Simulation summary

crystal; symmetry; case; theory; electronic density of states near the Fermi level (within about 0.2 eV) [states/eV per atom]
(101)-oriented ordered TiIn0.8Al0.2 surface; P4/mmm, no. 123; 11.6 Å film; HSE06; 0.568